1. γ-tungsten trioxide, rhenium on the tungsten site (site 1 of 2), 1 in 8: WC (remark: doubtful: it includes the strain energy of another functional's geometry) substitutional energy 2.06 eV